Computed values

Crystal & Space group & Case & Theory & Remark & Change in relaxed work of separation per V atom (bulk-to-surface segregation energy, negative if embrittling) [eV] & Relaxed (W_sep − W_sep,pure)/W_sep,pure [%] \\
\hline
Cu & Fm-3m & cleavage through a sheet of V on Cu sites in the (111) plane, 4.52 V per nm² or 1 per 4 primitive cells of the plane, neutral cell, cut between atomic planes 2.06 Å apart & r2SCAN+rVV10 on r2SCAN geometries & the same calculation in r2SCAN missed its lab check & 0.04 & 0.8 \\